Crystal  Symmetry  Theory  Remark  Formation energy per atom [eV per atom]
NbTi3Si3Ge  Pm  DFT (PBE)  doubtful: it includes the strain energy of another functional's geometry  -0.4
NbV2Si6  C222  DFT (PBE)  -  -0.5